## tetragonal InAgS₂, type: NaFeO2
the RPA on a second structure type (on r2SCAN's orbitals) results
RPA relative energy of the α-NaFeO₂-type phase: 22 meV/atom
unsigned energy difference vs. the polymorph isostructural with α-NaFeO₂ (RPA): 22 meV/atom

## InCsO₂ (#122), type: NaFeO2
the RPA on a second structure type (on r2SCAN's orbitals) results
RPA relative energy of the α-NaFeO₂-type phase: 30 meV/atom
unsigned energy difference vs. the polymorph isostructural with α-NaFeO₂ (RPA): 30 meV/atom